- NiAs-type SnCu [P63/mmc]: AM05 DOS within ~0.4 eV of EF 0.302 states/eV per atom
- IrBaO3 [P63mc], (10-10) surface, 14.8 Å thick layer: MACE-MPA-0 (machine-learned potential) (remark: doubtful: the cells may differ in a second way, such as a distortion that only some of them made, so their differences needn't come from the stated change) surface energy γ 0.50 J/m^2